Mg2GeSi2O8 (space group C2/m), (001) surface, 22.9 Å film
functional: DFT-HSE06
ionization potential (IP): 7.77 eV

Ge3SSeTe(010) surface (space group Cm), d_slab = 9.9 Å
functional: DFT-r2SCAN
ionization potential (IP): 4.83 eV

Cu2ZrF8(101) surface (space group I422), d_slab = 4.7 Å
functional: DFT-PBEsol
ionization potential (IP): 7.13 eV

matlockite-type CeOCl(100) surface, d_slab = 4.0 Å
functional: MS0
ionization potential (IP): 3.93 eV

TiSn4Se10 (space group C2/m), sheet, 1 layer
functional: HISS
remark: doubtful: this k-mesh is coarse for a metal
ionization potential (IP): 6.59 eV

In2Al3P2As3(100) surface (space group C2), d_slab = 18.2 Å
functional: DFT-PBEsol
ionization potential (IP): 4.79 eV

SrPo(001) surface (space group Fm-3m), d_slab = 6.8 Å
functional: PBEsol+SOC
ionization potential (IP): 3.96 eV

Mo2SSe3, Te substituting for Se (TeSe) (site 2 of 3) in a sheet, 1/18 substitution
functional: DFT-PBEsol
remark: doubtful
ionization potential (IP): 5.66 eV

AgZnPO4(100) surface (space group I-4), d_slab = 5.1 Å
functional: SCAN+rVV10
ionization potential (IP): 7.03 eV

PbB2Se4(100) surface (space group I422), d_slab = 3.7 Å
functional: r2SCAN+rVV10
ionization potential (IP): 5.43 eV

Al2GeTe(110) surface (space group I-42d), d_slab = 19.0 Å
functional: PBEsol+D3
ionization potential (IP): 4.82 eV

Cs2KRhF6(110) surface (space group Fm-3m), d_slab = 12.7 Å
functional: DFT-HSE06
ionization potential (IP): 5.97 eV

InAl2Sb3(010) surface (space group Cc), d_slab = 6.7 Å
functional: HISS+SOC
ionization potential (IP): 5.33 eV

CdSbP(100) surface (space group C2), d_slab = 6.6 Å
functional: HISS
ionization potential (IP): 4.80 eV

ThOHCl (space group R-3m), sheet, 2 layers
functional: HISS
ionization potential (IP): 9.31 eV

ε-In2S3(11-20) surface, d_slab = 9.9 Å
functional: optPBE-vdW
ionization potential (IP): 6.36 eV